Computed values

Within BLYP, AgAuCu4 in Amm2 (1 + 1 superlattice) (remark: doubtful: it includes the strain energy of another functional's geometry) is found to have an energy of formation of 0.08 eV per atom.

Within MS1, A15 Ta3Au in Pm-3n (remark: doubtful: it includes the strain energy of another functional's geometry) is found to have an energy of formation of -0.13 eV per atom.

HgCuZn6Mn2Zr2 in R3m (m/n superlattice, m = 1, n = 1) was studied in DFT-r2SCAN, where its energy of formation equals -0.14 eV per atom.

A15 Mo3Si was studied in DFT-r2SCAN, where its energy of formation equals -0.33 eV per atom. Measurements on Mo3Si (Pm-3n) find a formation enthalpy of -113 kJ/mol, or -0.293 eV/atom.

AuCsSeS in P2/m (m/n superlattice, m = 4, n = 4) was studied in DFT-r2SCAN, where its energy of formation equals -0.72 eV per atom.

Within DFT-PBEsol, ordered Hg0.5Cd0.5S0.5Te0.5 in R3m is found to have an energy of formation of -0.29 eV per atom.

HgBaGe in P63/mmc was studied in DFT-PBEsol, where its energy of formation equals -0.57 eV per atom.

Within DFT-HSE06, ScYN2 in P4/mmm (m/n superlattice, m = 1, n = 1) is found to have an energy of formation of -1.92 eV per atom.

Within r2SCAN+D3(BJ), TiCl2I2 in Cmmm is found to have an energy of formation of -1.43 eV per atom.

Within DFT-PBEsol, ZrIn3 in I4/mmm is found to have an energy of formation of -0.31 eV per atom.

Within r2SCAN+SOC, Pt5Pb in Cmmm (remark: doubtful: it includes the strain energy of another functional's geometry) is found to have an energy of formation of 0.03 eV per atom.

Within DFT-PBEsol, CuBaGe2 in Cmcm is found to have an energy of formation of -0.43 eV per atom.